First-principles data

Within DFT-r2SCAN, Cr2BiTe6 (P-31m) (spins alternating (11-20) planes) is found to have a net spin moment of 0.00 μB/atom. Within DFT-PBEsol, FePdB2 (Imma) (spins alternating (010) planes) is found to have a net spin moment of 0.00 μB/atom. Within DFT-r2SCAN, Fe13Ge3 (Pm-3m) (+1.5% uniaxial strain along [110]) is found to have a net spin moment of 2.09 μB/atom. corundum-type V2O3 (R-3c) (at 6 GPa) was studied in DFT-r2SCAN, where its net spin moment equals 0.80 μB/atom. Within DFT-PBEsol, Fe2ZnSi (P4/mmm) is found to have a net spin moment of 0.34 μB/atom. NiPbF6 (R-3) was studied in EV93, where its net spin moment equals 0.25 μB/atom. NiIn2O4 (Imma) was studied in DFT-HSE06, where its net spin moment equals 0.29 μB/atom. Within DFT-r2SCAN, Ba4CuNiF12 (C2/m) is found to have a net spin moment of 0.10 μB/atom. SrCuO2 (Cmcm) (-1% uniaxial strain along [010]) was studied in DFT-HSE06, where its net spin moment equals 0.25 μB/atom. Pd4PtNi5 (C2/m) was studied in DFT-PBEsol, where its net spin moment equals 0.53 μB/atom. Y2CoNi4Si3 (P-4m2) (+2% uniaxial strain along [100]) was studied in LDA (VWN), where its net spin moment equals 0.19 μB/atom. RuAg2Cu3 (P3m1) (-1.2% biaxial strain in the (0001) plane) was studied in DFT-PBEsol (remark: doubtful), where its net spin moment equals 0.06 μB/atom. NbW2Mo3Co7 (R3m) (-3.6% biaxial strain in the (0001) plane) was studied in DFT-r2SCAN, where its net spin moment equals 0.82 μB/atom. Within mBEEF, Rb2AgHoF6 (P4/mmm) is found to have a net spin moment of 0.39 μB/atom. Within DFT-r2SCAN, Ti2Fe7 (Fmmm) (remark: doubtful) is found to have a net spin moment of 1.60 μB/atom. FeCo3 (I4/mmm) was studied in DFT-PBEsol, where its net spin moment equals 1.81 μB/atom. DyCu2Pb (Fm-3m) was studied in HISS, where its net spin moment equals 1.21 μB/atom. Within rev-vdW-DF2, CuAs2O6 (P-1) (-2.4% uniaxial strain along [010]) is found to have a net spin moment of 0.11 μB/atom. Within DFT-PBEsol, Cu2NiO2 (C2/c) (spins up-down-up-down) is found to have a net spin moment of 0.00 μB/atom. IrCo4Ni2 (R3m) was studied in DFT-r2SCAN, where its net spin moment equals 1.34 μB/atom. Within DFT-PBEsol, Sc2ZrTiCo4 (P4/mmm) is found to have a net spin moment of 0.25 μB/atom. Within DFT-HSE06, ZrFeCo4 (F-43m) is found to have a net spin moment of 1.46 μB/atom. Y2Co5P2 (P4/mmm) was studied in DFT (LDA), where its net spin moment equals 0.00 μB/atom. inverse Heusler Mn2CoSi (F-43m) was studied in OFR2 (remark: doubtful), where its net spin moment equals 0.75 μB/atom. Ti5Co4Al (P4/mmm) was studied in DFT (LDA) (remark: doubtful: it relaxed to a cell whose proportions differ from the given one's by over 8%), where its net spin moment equals 0.00 μB/atom. MnNi14Sn (P4/mmm) was studied in DFT-PBEsol, where its net spin moment equals 0.61 μB/atom. Hf2VS2Se4 (P-3m1) (-1.6% uniaxial strain along [0001]) was studied in r2SCAN+D3(BJ)+SOC, where its net spin moment equals 0.12 μB/atom. FeSnPb (Ima2) (spins alternating (001) planes) was studied in HISS, where its net spin moment equals 0.00 μB/atom. CoNi4 (I4/m) was studied in DFT-PBEsol, where its net spin moment equals 0.82 μB/atom. KMnAs (P4/nmm) was studied in TASK (remark: not the ground state), where its net spin moment equals 1.37 μB/atom. Within DFT-r2SCAN, VPt (Pm-3m) is found to have a net spin moment of 1.39 μB/atom. Within v2-sregTM, FeSi4O4 (Cmmm) is found to have a net spin moment of 0.26 μB/atom.